DFT results

[r2SCAN+rVV10] Sb3SBr7 [Cm]: volume = 32.6 Å³/atom
[r2SCAN+rVV10 shifted to the HSE06 gap] CsBaLaCl6 [P-31c]: onset of direct absorption at 1 per μm = 6.82 eV, computed onset above band gap = 0.05 eV, onset of direct absorption at 10 per μm = 6.86 eV, direct absorption at 589 nm = 0.00 per μm, efficiency of an ideal solar cell 0.5 μm thick by direct absorption = 0.0 %
[r2SCAN meta-GGA] LaNiAg [Cmcm]: elastic constant (C11) = 86.3 GPa, elastic constant (C12) = 50.2 GPa, elastic constant (C13) = 53.5 GPa, elastic constant (C22) = 125 GPa, elastic constant (C23) = 57.8 GPa, elastic constant (C33) = 89.5 GPa
[r2SCAN meta-GGA] CoRu2Ga3 [P4/mmm]: electrons per atom (filled shells, Ga 4p) = 2.1, band centre from the Fermi level (filled shells, Ga 4p) = -4.16 eV
[r2SCAN meta-GGA] K2HgGeO4 [I-4]: electron density of states mass = 0.45 m_e, effective density of conduction states at 300 K = 7.6e+18 per cm³, distance to the next conduction band = 4.35 eV, hole mass = 8.3 m_e, hole density of states mass = 12 m_e, effective density of valence states at 300 K = 1e+21 per cm³
[r2SCAN+rVV10] K3ScSb2Se6 [C2/m]: distance to the next valence band = 0.48 eV
[r2SCAN meta-GGA] Rb2(NH3)2C2 [C2/m]: formation energy = -0.19 eV/atom
[r2SCAN+rVV10] CaYBi [I4/mmm]: plasma frequency = 2.67 eV, rms Fermi velocity = 4.57 ×10⁵ m/s, resistivity times mean free path = 33.1 ×10⁻¹⁶ Ω m², lowest plasma frequency = 1.05 eV, highest plasma frequency = 3.19 eV, resistivity times mean free path along best axis = 23.8 ×10⁻¹⁶ Ω m²